Calculated properties

[DD-RSH-CAM] CdTe, Bi_Cd: nearest-neighbour distance dNN of Bi (neighbour: Te), charge +1 = 2.96 angstrom, off-center distance of the Bi dopant, charge state +1 = 0.15 angstrom, nearest-neighbour distance dNN of Bi (neighbour: Te), charge 0 = 2.94 angstrom, off-center distance of the Bi dopant, charge state 0 = 1.01 angstrom